DFT results

## InGaZnO4 in a low-density amorphous state at 4.75 g/cm³, Ga atom (bonded to 4 O at 1.84 to 1.88 Å), defect-free, melt-quenched sample 8
DFT-r2SCAN results
remark: such values missed their lab check; a learned potential made the glass
⁷¹Ga quadrupole coupling C_Q (eQV_zz/h): -9.0 MHz
asymmetry parameter of the nuclear quadrupole interaction: 0.88

## gaseous MnH⁻, sextet, anion of: manganese monohydride
ωB97X-D3(BJ) results
zero-point energy correction: 0.073 eV
harm. freq.: 1176 cm⁻¹

## a-In–Ga–Zn–O with cation ratio In:Ga:Zn = 5:1:6, O atom (bonded to 1 In and 3 Zn; 3.18 Å from the defect) at interstitial H (charge -1; as H on metal; nearest metals Zn at 1.7 Å, Zn at 1.7 Å, Ga at 2.8 Å, Zn at 3.0 Å and In at 3.1 Å)
HSE06 on r2SCAN geometries results
remark: such values missed their lab check; a learned potential made the glass; usually not the lowest form at this charge
¹⁷O C_Q: -2.32 MHz

## β-Si3N4(0001) surface with 6.0 NH2 groups and 6.0 NH groups per nm², etch step (*N)2(*NH)Si(OH) + H2O(g) → (*N)2Si(OH)2···*NH2 (H2O adding across the Si-N back bond (to *NH), with a neighbouring group of the surface as the proton's relay), cell area 1.50 nm²
rev-vdW-DF2//r2SCAN+rVV10 results
remark: r2SCAN+rVV10 missed its lab check on barriers
ΔE‡ relative to the adsorbed reactants: 1.95 eV
transition-state energy minus the sum of the isolated reactant energies: 1.42 eV
reverse barrier: 0.44 eV

## clean Mo(211) surface, recoil ejection of Mo from the surface, topmost Mo, 8-fold coordinated to Mo atoms of the surface, recoiling along the outward normal with an initial 7.444 eV, lateral cell area 0.97 nm², 0 K, single MD trajectory
r2SCAN molecular dynamics results
height gained by the molybdenum atom after 160.73 fs: 3.51 angstrom
height gained by the molybdenum atom after 208.73 fs: 4.04 angstrom

## reaction Al(N(CH3)2)Cl* → AlCl* + N(CH3)2* on Al-terminated θ-CuAl2(001)
RPBE//rev-vdW-DF2 results
remark: this method puts whole depositions too far uphill
ΔE of reaction with adsorbates at infinite separation: 0.79 eV

## Ru thermal ALD on Ru(0001) with Ru(acac)2(CO)2 as precursor and HCOOH as co-reactant, doses: 10 Pa for 2 s then 100 Pa for 10 s, with 5 s purges, acac: acetylacetonate
a mean-field microkinetic model on rev-vdW-DF2 (worse than guessing on published processes) results
remark: this model missed its lab check; the model has no sink for the precursor's carbon, so any that stays limits growth; self-limited growth, with solid C favoured
net GPC (Ru, 300 °C): 0.67 atoms/nm²

## amorphous In-Zn mixed oxide with a molar In-to-Zn ratio of 5:1, O atom (bonded to 4 In; 3.80 Å from the defect) at an O vacancy holding one H (charge +1; as H on metal; the missing O was bonded to 4 In; nearest metals In at 2.2 Å, In at 2.3 Å, In at 2.5 Å, In at 2.7 Å and Zn at 2.9 Å)
DFT-r2SCAN results
remark: not checked against measurements; a learned potential made the glass; without the cell's charged background, about 0.2 eV higher per unit of positive charge; with the core hole its sign may differ
initial-state O 1s binding energy relative to the average for oxygen in the defect-free film: 0.17 eV
initial-state contribution to the O 1s binding energy shift, referenced to the same atom with no defect present: -0.03 eV

## hydroxylated tetragonal SrTiO3(001), SrO-ended, with 3.3 OH that bridge two Sr and 3.3 lattice OH per nm², etch step *Sr + *OH + HF(g) + NH3(g) → *Sr-F + H2O(g) + NH3(g) (HF turning OH into H2O, with NH3 as the proton's relay, with its F going to Sr), 1.21 nm² cell
r2SCAN+rVV10 results
remark: the saddle covers only a later part of the step; the saddle may be that of another motion; the surface is metastable, as it has a lower form
O–Sr distance at the saddle point, longer of two bonds broken by the reaction: 4.24 angstrom
lower bound on the barrier's imaginary frequency along the reaction coordinate at the transition state: 60 cm⁻¹

## gas-phase dissociative electron attachment e⁻ + TiCl3(OPh) → TiCl3⁻ + OPh
PBE0-D3(BJ)//ωB97X-D3(BJ) results
remark: not checked against measurements
0 K thermochemical limit for the reaction: 1.13 eV

## the reaction WBr5* + Al* → WBr4* + AlBr* on W(110)
harmonic transition-state theory on optB88-vdW//rev-vdW-DF2 results
remark: the same calculation in rev-vdW-DF2 missed its lab check on barriers; the saddle has no imaginary mode on a rigid slab; close to its periodic image, so may depend on the cell's size; further bonds break past the saddle
log10 of the backward rate constant in site⁻¹ s⁻¹ at 300 °C and unit coverages: 5.2

## the intermediate in the aqueous cleavage of the Si-O bond of Si(CH2SiH3)(OH)2-OSiH3 (a cluster model of a low-k film or a silane's monolayer) by water, 3 further explicit waters, in pure water, associative path; at this point: adduct
ωB97M-V/SMD//B3LYP-D4 results
Wiberg index of the scissile Si–O bond to the leaving group: 0.54
intrinsic atomic orbital partial charge on the central silicon atom: 1.76 e
q_IAO(leaving O): -1.04 e

## 1T-SnS2 monolayer, free-standing, with one top-side S point vacancy and one Cu atom
r2SCAN+rVV10 results
remark: this method missed its lab check
E_ads at the most favorable site, referenced to the isolated atom, positive for binding: 4.07 eV
energy at the top of the pass-through barrier, relative to the atom far from the sheet: -2.18 eV
adsorption energy at the most stable site relative to bulk Cu, negative if more stable than the bulk: 0.07 eV
E_f of the penetration transition state (μ_Cu = bulk Cu): 1.96 eV
relative energy of the deepest site (zero: adatom on pristine sheet): -0.90 eV
transition-state energy for passing through the sheet, relative to an adatom on the pristine sheet: 0.98 eV

## iridium (Ir) (Fm-3m), relaxed (111)[11-2] shear, constant hydrostatic P = 8 GPa, stress and strain measured from the pressurized state
DFT-r2SCAN results
remark: not checked against measurements; in r2SCAN an instability sets in before the peak
ideal shear strength (first maximum of the true stress): 21.6 GPa
γ_eng at τ_peak: 15.2 %

## CHCCHCC* → CCCHCC* + H* on Al/Ni-terminated NiAl(110)
harmonic transition-state theory on RPBE//rev-vdW-DF2 results
log10 k_fwd (s⁻¹) at 200 °C: 2.7
log10 k_fwd (s⁻¹) at 300 °C: 4.5
log10 k_fwd (s⁻¹) at 400 °C: 5.9
log10 of the backward rate constant in site⁻¹ s⁻¹ at 300 °C and unit coverages: 6.6

## aqueous etch step in which H2O, aided by the H2PO4⁻ ion, breaks the Si-O bond of the SiO2 model cluster Si(OH)3-OSi(OH)3, microsolvated by 3 extra waters, 1 mol/L etchant, associative route
r2SCAN-D4/SMD//B3LYP-D4 results
remark: this method missed its lab check
largest free energy barrier at 25 °C measured from the reactants or any preceding minimum: 68.8 kJ/mol
per-bond log10 TST rate (rate in s⁻¹) for 1 M etchant at T = 25 °C: 0.7

## gaseous Ir(CO)2(NO), name: dicarbonyl(nitrosyl)iridium
ωB97X-D3(BJ) results
distance from central Ir to ligand C: 1.921 angstrom
Ir–N distance: 1.779 angstrom
C–Ir–C angle: 98 °
C-Ir-N bond angle: 131 °

## gas-phase dissociative ionization e⁻ + Ta(NEtMe) → Ta⁺ + NEtMe + 2 e⁻
B2GP-PLYP-D3(BJ)//ωB97X-D3(BJ) results
remark: not checked against measurements; spin-contaminated; an atom's spin-orbit lowering may be too small
0 K thermochemical limit for the reaction: 11.20 eV

## zircon-type hafnium(IV) silicate, Hf vacancy, charge 0, atom: O with 1 O at 1.49 Å, 1 Si at 1.71 Å and 1 Hf at 2.35 Å, 2.3 Å from the defect
r2SCAN ΔSCF results
remark: such values missed their lab check; less sure, as charge may have moved towards the hole
O 1s core-electron binding energy shift (ΔCEBE) relative to the pristine lattice: 2.26 eV
final-state relaxation contribution to the O 1s BE shift from the perfect-lattice value: -0.21 eV

## O interstitial in a TaC(001)/monoclinic HfO2(001)/TaC(001) stack, N = 7.5×10¹³ cm⁻², inside the electrode at 3.9 Å from interface 2
DFT-r2SCAN results
remark: one site in one model
shortest bond length of the O atom, to C: 1.38 angstrom
Bader charge of the O atom: -1.32 e

## Ti60Ni40 (amorphous), spin polarization not included
DFT-r2SCAN results
remark: not checked against measurements; a learned potential made the glass
density: 6.07 g cm⁻³
density of states at the Fermi level: 1 states/(eV atom)

## BH2OC(CF3)(CHC(CF3)(O)) adsorbed on Rh(111)
rev-vdW-DF2 results
remark: a bond is so stretched that an adsorbate may be little more than its pieces; some starts fell apart, so it may be short-lived
longest intra-adsorbate O-C bond length: 1.41 angstrom
d_max(C-C) within the adsorbate: 1.54 angstrom
longest intra-adsorbate C-F bond length: 1.36 angstrom

## Ru_Al in Al3Ta(110) (Al-terminated, top-plane site)
r2SCAN+rVV10 on rescaled rev-vdW-DF2 geometries results
remark: the same calculation in rev-vdW-DF2 missed its lab check on pure metals
Ru_Al defect formation energy with chemical potentials from solid Ru and solid Al: 1.14 eV
segregation energy relative to the equivalent site 5.3 Å below the surface (negative if this site is favored): 0.25 eV

## gas-phase dissociative electron attachment e⁻ + SiH(NEt2) → Si(NEt2)⁻ + H
ωB97M-V//ωB97X-D3(BJ) results
remark: not checked against measurements; a ground state's spin is unsure
0 K thermochemical limit for the reaction: 3.20 eV